Calculated properties

Li3N (space group P6/mmm), +1% biaxial strain in the (0001) plane, other dimensions held; AM05 (remark: without LO-TO splitting); top zone-centre optical mode: 687 cm-1
AgAuHg2 (space group Pmm2), -2.25% biaxial strain parallel to (001), zero out-of-plane strain; r2SCAN (remark: doubtful: it includes the strain energy of another functional's geometry); E_strained − E_unstrained: 38.33 meV per atom
KO2Y (space group R-3m); PBEsol; average volume per atom: 16 Å3/atom
Ag9CuIn2Sn4 (space group Cm); LAK; calculated band gap: 0.0 eV
SiTi (space group Cmmm), under uniaxial strain of +1.6% in the [001] direction; PET-MAD-S 1.6 (machine-learned potential) (remark: without LO-TO splitting); top zone-centre optical mode: 351 cm-1
MgFeO2 (space group P4/mmm); PBEsol; density of states within about 0.2 eV of the Fermi energy: 0.444 states/eV per atom; mean carrier speed at the Fermi energy: 3.902 10⁵ m/s; spin polarization near the Fermi level: -59.39 %; largest local magnetic moment (spin contribution): 2.633 μ_B
Te8WZr (space group P422); r2SCAN (remark: doubtful: it includes the strain energy of another functional's geometry); ΔEf: -0.3 eV per atom
AlAs7In6 (space group Cm); HSE03; calculated Eg^dir: 0.520 eV
Ir2NbO8Ti (space group Cmmm); MACE-MPA-0 (machine-learned potential); bulk modulus B: 222 GPa
InO6Sn2Ta (space group P4/mmm); mBJ; calculated Eg^dir: 2.607 eV
Ba2O6SnTi (space group P4/mmm), (001) in-plane biaxial strain of +1%; BLYP; E_strained − E_unstrained: 2.216 meV per atom; average in-plane stress (σxx + σyy)/2 (tensile > 0): 2.388 GPa
ZrSiC2 (space group P63mc), +3% biaxial strain in the (0001) plane; PBEsol; E_strained − E_unstrained: 22.02 meV per atom; average in-plane stress (σxx + σyy)/2 (tensile > 0): 8.555 GPa